First-principles data

Co$_{3}$NiGe$_{4}$ in R3, +0.8% isotropic strain within the (0001) plane
functional: LDA
total energy per atom referenced to zero strain: 1.541 meV/atom
mean in-plane stress (negative in compression): 2.514 GPa

BiSb in R3m, +1.5% uniaxial strain along [0001]
functional: LDA
total energy per atom referenced to zero strain: 0.751 meV/atom
uniaxial stress (tension positive): 0.570 GPa